First-principles data

| Crystal | Space group | System | Method | Remark | Result |
|---|---|---|---|---|---|
| monoclinic Cd6Te3S2Se | Cm, monoclinic | - | PET-OMat-S (machine-learned potential) | - | E_f -0.53 eV/atom |
| rhombohedral InAl3P3Sb | R3m, rhombohedral | Zn_Al (next to 4 P), 1/12 substitution | DFT (LDA) | doubtful: the moment doesn't fit the electron count, so bands are partly filled on this k-mesh | net μ_spin per cell 0.538 μ_B; maximum atom-resolved spin moment 0.105 μ_B |
| orthorhombic Ca2Cu3Zn | Fmmm, orthorhombic | neutral V_Zn, 36-site supercell | DFT-r2SCAN | - | density of states N(E) averaged over approximately E_F ± 0.4 eV 0.438 states/eV per atom |
| LiNbO3-type magnesium metatitanate | - | Ru_Ti, 1/8 substitution | PBEsol+DMFT | - | max. long-lived d moment (PM state) 1.726 μ_B; largest equal-time local magnetic moment of any d shell 2.073 μ_B |
| tetragonal BaScAu (101) | P4/nmm, tetragonal | 12.1 Å slab | r2SCAN+SOC | - | density of states N(E) averaged over approximately E_F ± 0.2 eV 1.298 states/eV per atom |
| Ni2Al5 | C2/c | (001) surface, 13.2 Å film | DFT-PBEsol | - | density of states N(E) averaged over approximately E_F ± 0.2 eV 0.422 states/eV per atom |
| 2Ha-tantalum(IV) selenide | - | - | DFT-HSE06 | - | density of states N(E) averaged over approximately E_F ± 0.4 eV 0.563 states/eV per atom |
| orthorhombic Mg2ZnO3 | Cmmm, orthorhombic | - | MACE-MPA-0 (machine-learned potential) | - | atomic volume 9.8 Å^3/atom |
| Li5CuO4 | C2/m | (100) surface, 4.5 Å film | DFT-HSE06 | - | mean NN distance 1.752 angstrom; film thickness t from the outermost nuclear positions 4.055 angstrom; closest atom–atom distance 1.738 angstrom |
| V3Co7 | C2/m | Ta substituting for V (next to 12 Co), 1 in 9 | DFT-HSE06 | - | density of states N(E) averaged over approximately E_F ± 0.4 eV 0.413 states/eV per atom |
| Fe6Al2B | P-62m | - | DFT-r2SCAN | - | total magnetic moment per atom 1.60 μB per atom |
| ZrTi3C2Se2 | P3m1 | - | DFT-PBEsol | - | E_f -1.20 eV/atom |
| Ti3Ru4Al | I4/mmm | - | DFT-PBEsol | - | density of states N(E) averaged over approximately E_F ± 0.2 eV 0.381 states/eV per atom |
| tetragonal tin(IV) sulfide (SnS2) | P4_2/nmc, tetragonal | - | r2SCAN+D3(BJ) | - | atomic volume 25.9 Å^3/atom |
| monoclinic AgNCO | P2_1/m, monoclinic | Ge_Ag, 1/8 substitution | r2SCAN+rVV10 | - | a 3.259 angstrom; b-axis lattice constant 6.470 angstrom; unit cell dimension c 5.626 angstrom; mean distance between the dopant and its 2 nearest neighbours 2.207 angstrom; change in cell volume per atom 3.021 % |
| tetragonal HfPdCu | P4/mmm, tetragonal | - | optB86b-vdW | - | density of states N(E) averaged over approximately E_F ± 0.4 eV 0.463 states/eV per atom |
| LaPb | I41/amd | - | r2SCAN+SOC | doubtful: it includes the strain energy of another functional's geometry | E_f -0.77 eV/atom |
| AgAlO2 | P63/mmc | Cr substituting for Ag, 1 in 8 | MS0 | doubtful: it includes the strain energy of another functional's geometry | ΔE_sub -0.57 eV |
| monoclinic Sc5GeS5 | C2/m, monoclinic | - | DFT-PBEsol | - | atomic volume 19.1 Å^3/atom |
| orthorhombic Co3Pt5 | Cmmm, orthorhombic | neutral V_Pt (site 3 of 3), supercell size: 32 atoms, chemical potential limit: Co-rich | OFR2 | doubtful: it includes the strain energy of another functional's geometry | E_form 1.94 eV |
| cubic YPd7 | Fm-3m, cubic | neutral V_Y, supercell size: 32 atoms, chemical potential limit: Pd-rich | DFT-HSE06 | doubtful: it includes the strain energy of another functional's geometry | E_form 0.72 eV |
| orthorhombic CaY2Se4 (110) | Imma, orthorhombic | 8.7 Å slab | DFT-r2SCAN | - | calculated E_g^dir 2.044 eV |
| tetragonal CuAl8 (110) | I4/mmm, tetragonal | 11.9 Å slab | DFT-r2SCAN | - | E_vac − E_F 4.49 eV |
| cubic LiNbIrAl (110) | F-43m, cubic | 4.3 Å slab | vdW-DF3-opt2 | - | E_vac − E_F 4.06 eV |